PBEsol run on β-cristobalite SiO2 (I-42d, tetragonal) finished: lowest optical phonon at the zone centre (negative if imaginary) = 123.6 cm⁻¹, mean lattice thermal conductivity at 300 K = 10.16 W/(m K), lattice thermal conductivity across the c axis at 300 K = 10.52 W/(m K), lattice thermal conductivity along the c axis at 300 K = 9.428 W/(m K), mean lattice thermal conductivity at 300 K with a single isotope of each element = 10.17 W/(m K) [expt.: SiO2 (amorphous, vitreous silica): thermal conductivity = 1.4 W/(m K) (298 K); SiO2 (quartz, P3121): thermal conductivity = 12 W/(m K) (along c, 323 K); SiO2 (α-quartz, P3121): thermal conductivity = 7.5 W/(m K) (in the basal plane, 250 K)]